In₃BiO₆ [R3], +2% equibiaxial strain in (0001) / LDA / hole mass (harmonic mean over directions) 2.297 m_e / energy relative to the unstrained cell 9.139 meV/atom / mean in-plane stress, positive in tension 5.504 GPa
ordered In₀.₅Ga₀.₅P [P3m1] / B3PW91 / computed band gap 1.58 eV [experiment: In0.5Ga0.5P (alloy, F-43m): band gap = 1.98 eV]
ordered Sn₀.₅Si₀.₅O₂ [P2] / rigid-ion Morse (force field) / lowest optical phonon at the zone centre (negative if imaginary) 23.86 cm⁻¹
TaHfN₂ [P6̄m2], +1% uniaxial deformation along [0001] / RPBE+SOC / density of states within about 0.2 eV of the Fermi level 0.303 states/eV per atom / mean Fermi velocity 4.972 10⁵ m/s
CaMgF4 [Cmmm], +3.6% uniaxial strain along [100] / HSE06@PBE / computed smallest direct gap 8.791 eV
Bi2Te [P-3m1], +1.5% biaxial strain in the (0001) plane / LDA / energy relative to the unstrained cell 1.931 meV/atom / mean in-plane stress, positive in tension 0.582 GPa
HfTa2C3 [I4/mmm], +1.6% uniaxial strain along [100], other dimensions held / PBE / density of states within about 0.2 eV of the Fermi level 0.297 states/eV per atom / energy relative to the unstrained cell 4.854 meV/atom / uniaxial stress, positive in tension 8.196 GPa
CuSiSb₂ [P4/mmm], at 2 gigapascals / PBEsol / change in volume -2.262 %